First-principles data

According to hybrid DFT (HSE06), polar orthorhombic (Pca21) HfO₂ with La on 6.25% of the cation sites and compensating vacancies on 1.56% of the O sites (zero pressure, one Hf₃₀La₂O₆₃ SQS) (remark: not checked against measurements) has a mean electronic dielectric constant of 4.39.

According to harmonic transition-state theory on rev-vdW-DF2, the reaction Sc(cyclo[CCHCHCHCH])CpCl* → ScCpCl* + cyclo[CCHCHCHCH]* on Al/Sc-terminated Al3Sc(111) (remark: this method missed its lab check on barriers) has a log10(kf/s⁻¹) at 200 °C of 5.6, a log10(kf/s⁻¹) at 300 °C of 6.9, a log10(kf/s⁻¹) at 400 °C of 7.7 and a log10 of the reverse rate constant in s⁻¹ at 300 °C, per site at unit coverages of 8.8.

At the transition-state theory on r²SCAN+rVV10 level, butyl(dimethylamino)dimethylsilane adsorbed on OH-terminated amorphous HfO₂ (6.7 OH nm⁻²) (supercell area 1.19 nm², p_gas = 10 Pa) (remark: not checked against measurements; crowded by its periodic images; one patch of a glass that a learned potential made) shows a base-10 logarithm of the equilibrium fractional coverage of the intact adsorbate at 250 °C, without reactions of -3.8.

According to scalar-relativistic r²SCAN, a pair of neutral Ru and Hg atoms in vacuum (head-on approach along the lowest potential curve found, at the stated c.m. energy) (remark: not checked against measurements) has a closest-approach distance at 1000 eV of 0.743 angstrom and a closest-approach distance at 3000 eV of 0.545 angstrom.